Calculated properties

Formula	System	Functional	Remark	Smallest-magnitude principal value of the ²⁷Al hyperfine tensor [MHz]	Intermediate-magnitude principal value of the ²⁷Al hyperfine tensor [MHz]	Principal ²⁷Al hyperfine coupling of largest magnitude [MHz]
AlN	substitutional silver on the aluminum site, charge 0, spin 1, about C1 symmetry, nucleus: Al with 4 N at 1.88 to 1.90 Å, 4.6 Å from the atom with the most spin	hybrid DFT (HSE06)	the isotropic part lacks core polarization	-7.57	-8.48	-8.77